Calculated properties

1. wurtzite AlN (P6_3mc), P_Al, charge -1, spin 1/2, about Cs symmetry, nucleus: Al with 4 N at 1.87 to 1.90 Å, 5.81 Å from the atom with the most spin, mean of 2 alike: HSE06 (remark: this charge is never the stable one; rough, as it's sensitive to the k-mesh; the isotropic part lacks core polarization) isotropic component of the aluminum-27 hyperfine interaction 6.60 MHz, axial hyperfine coupling constant b of ²⁷Al with A∥ = a + 2b 0.22 MHz
2. α-Al2O3 (R-3c), nearest-neighbor H_i–Mg_Al pair, charge -1, spin 1/2, about C3 symmetry, nucleus: Al with 6 O at 1.86 to 1.98 Å, 3.66 Å from the atom with the most spin, mean of 3 alike: DD-PBE0 on HSE06 geometries (remark: this charge is never the stable one; the isotropic part lacks core polarization) isotropic component of the aluminum-27 hyperfine interaction 4.70 MHz, axial hyperfine coupling constant b of ²⁷Al with A∥ = a + 2b 0.68 MHz